DFT results

When Hf2ScB2N2 (space group R-3m) (spin-orbit: if heavy) is calculated with the Boltzmann equation for a metal (on r²SCAN's electron-phonon coupling, with PBEsol's spin-orbit correction), the resistivity due to phonon scattering at 300 K, calculated with the r2SCAN functional and any correction for spin-orbit interaction is 10.86 μΩ cm, the phonon contribution to the resistivity at T = 300 K along the best-conducting axis is 8.86 μΩ cm, the resistivity anisotropy ρ_max/ρ_min is 2.24, the r2SCAN electron mean free path at 300 K, including any spin-orbit correction is 17.1 nm, the τ_Drude (300 K, r2SCAN, SOC-corrected where applicable) is 17.8 fs and the line resistivity at 8 nm linewidth and 300 K (square cross-section, r2SCAN with any spin-orbit coupling correction) is 25.8 μΩ cm.